First-principles data

formula; system; theory; remark; mean cation Bader charge q_Bader in cation plane 1 [e]; mean cation Bader charge q_Bader in cation plane 2 [e]; mean cation Bader charge q_Bader in cation plane 3 [e]; mean cation Bader charge q_Bader in cation plane 4 [e]; mean cation Bader charge q_Bader in cation plane 5 [e]; mean cation Bader charge q_Bader in cation plane 6 [e]
MFM capacitor at V = 0 (film: Pca21 ZrO2 (001), both electrodes: Al (110)); 8 cation planes thick, fcc Al strained to fit the film, abrupt single-domain model, polarization counted from cubic fluorite, polarized from bottom to top, with one O moved from the film's outermost layer into the electrode at the bottom interface, one per 80 Å², neutral cell, planes counted from the interface that the polarization points away from; r2SCAN+rVV10; "not checked against measurements; the electrode is strained by up to 6.5%; an electrode reconstructed"; 2.43; 2.67; 2.68; 2.68; 2.68; 2.68
MFM capacitor at V = 0 (film: Pca21 Hf0.5Zr0.5O2 (001), both electrodes: Mo (110)); 8 cation planes thick, ordered alloy, bcc Mo strained to fit the film, single domain, polarization counted from cubic fluorite, with Sn in place of all the outermost cations at its top interface, polarized away from the top interface, planes counted from the interface that the polarization points away from; r2SCAN+rVV10; "not checked against measurements; an interface reacted"; 1.79; 2.67; 2.67; 2.67; 2.67; 2.67
a shorted capacitor of polar (Pca21) HfO2 (001) between Ti-ended TiN(111) electrodes; 8 cation planes thick, rock-salt TiN strained to fit the film, abrupt single-domain model, polarization counted from cubic fluorite, with 1/2 O removed and 1/2 F added for each outermost cation at its top interface, polarized toward the top interface, planes counted from the interface that the polarization points away from; r2SCAN+rVV10; not checked against measurements; 2.17; 2.65; 2.66; 2.66; 2.66; 2.65
short-circuited Zr(0001)/wurtzite Zn0.67Mg0.33O(0001)/Zr(0001) capacitor; 8 cation planes thick, ordered alloy with zigzag chains of the rarer cation, hcp Zr strained to fit the film, single domain, planes counted from the interface that the polarization points away from; r2SCAN+rVV10; "not checked against measurements; an interface reacted"; 0.39; 1.40; 1.40; 1.40; 1.41; 1.41
T-phase (P4mm) PbZr0.5Ti0.5O3 (001) layer between two grounded V (001) contacts; 16 cation planes thick, ending in (Zr,Ti)O2 below and PbO above, ordered alloy, bcc V strained to fit the film, single domain, polarized away from the top interface, planes counted from the interface that the polarization points away from; r2SCAN+rVV10; "not checked against measurements; the electrode is strained by up to 5.3%; an interface reacted"; 0.34; 2.40; 1.40; 2.46; 1.40; 2.46
MFM capacitor at V = 0 (film: Pca21 HfO2 (111), both electrodes: Ru (0001)); 6 cation planes thick, hcp Ru strained to fit the film, abrupt single-domain model, polarization counted from cubic fluorite, with 1/2 N added for each outermost cation at its top interface, polarized away from the top interface, planes counted from the interface that the polarization points away from; r2SCAN+rVV10; not checked against measurements; 2.62; 2.66; 2.66; 2.66; 2.66; 2.52
MFM capacitor at V = 0 (film: Pca21 Hf0.5Zr0.5O2 (001), both electrodes: W (110)); 8 cation planes thick, ordered alloy, bcc W strained to fit the film, abrupt single-domain model, polarization counted from cubic fluorite, polarized from bottom to top, with one added O atom between cation planes 6 and 7 from the bottom, one per 79 Å², neutral cell, planes counted from the interface that the polarization points away from; r2SCAN+rVV10; "not checked against measurements; the added atom left the layer that it was put in"; 2.46; 2.67; 2.67; 2.67; 2.67; 2.67
a shorted capacitor of polar (Pca21) Hf0.5Zr0.5O2 (001) between RuAl(110) electrodes; 8 cation planes thick, ordered alloy, CsCl-type RuAl strained to fit the film, abrupt single-domain model, polarization counted from cubic fluorite, with 1/2 F added for each outermost cation at its top interface, polarized away from the top interface, planes counted from the interface that the polarization points away from; r2SCAN+rVV10; not checked against measurements; 2.62; 2.67; 2.67; 2.67; 2.67; 2.67